Simulation summary

Q: What does PBE+D3(BJ) give for a neutral S-on-W antisite in NbWS2Se2 in P3m1 (24-atom cell)?
A: The density of states within about 0.4 eV of the Fermi level is 0.550 states/eV per atom.

Task: estimate the r²SCAN result for a neutral O interstitial in Y4SeSTe4 in Imm2 (30-atom cell, from the pure elements).
Answer: formation energy -3.85 eV

Task: estimate the LDA result for AlNbN2 in R-3m (remark: doubtful).
Answer: mean Fermi velocity 4.728 10⁵ m/s

Task: estimate the PET-OMat-S (machine-learned potential) result for Ni2PtFe(110) surface in Pmmm, #47 (film thickness 8.3 Å).
Answer: surface energy 1.79 J/m2

Q: What does HSEsol give for delafossite silver indium oxide(11-20) surface (film thickness 9.8 Å)?
A: The ionization potential is 5.85 eV.

Task: estimate the GGA-PBEsol result for Sn2Pb2Cs2O7 in P-3, #147.
Answer: formation energy -1.48 eV/atom

Task: estimate the GGA-PBEsol result for a neutral yttrium-on-niobium antisite in NbYB4 in Pmmm, #47 (cell size N_atoms = 24).
Answer: density of states within about 0.4 eV of the Fermi level 0.162 states/eV per atom

Q: What does GGA-PBEsol give for InCuSTe(11-20) surface in R3m, #160 (film thickness 8.4 Å)?
A: The mean distance to the nearest neighbour is 2.399 Å, the distance between the film's outermost nuclei is 7.316 Å and the shortest distance between two atoms is 2.222 Å.

Task: estimate the r²SCAN result for ordered Hf0.5Ti0.5Si(010) surface in Pmc21, #26 (film thickness 15.4 Å).
Answer: density of states within about 0.2 eV of the Fermi level 0.580 states/eV per atom

Q: What does PBE+D3(BJ) give for a neutral vacant tantalum site in MoTaS2Se2 in P3m1, #156 (cell size N_atoms = 24)?
A: The mean outward shift of the defect site's first shell of neighbours is 0.028 Å and the largest shift of a host atom is 0.139 Å.

Q: What does GGA-PBEsol give for the (010) surface of HfZrO4 in Pc (10.1 Å film)?
A: The mean distance to the nearest neighbour is 2.052 Å, the distance between the film's outermost nuclei is 9.264 Å and the shortest distance between two atoms is 1.948 Å.

Q: What does GGA-PBE give for double perovskite barium yttrium tantalate(110) surface in Fm-3m, #225 (film thickness 11.9 Å)?
A: The ionization potential is 5.22 eV.

Task: estimate the PBE+D3(BJ) result for a sheet of In3Ga3Se4Te2 in Cm (1 layer).
Answer: hole mass (harmonic mean over directions) 1.944 m_e

Task: estimate the PBE+D3(BJ) result for BeTe in F-43m.
Answer: computed band gap 1.91 eV
Measurements on it find a band gap of 2.8 eV.

Q: What does GGA-PBEsol give for the (110) surface of TaNbRu2 in P4/mmm (8.5 Å film)?
A: The work function is 4.74 eV.

Task: estimate the GGA-PBE result for ordered Sn0.5Ge0.5(110) surface in F-43m, #216 (8.8 Å layer with hydrogen surface passivation).
Answer: computed band gap 0.58 eV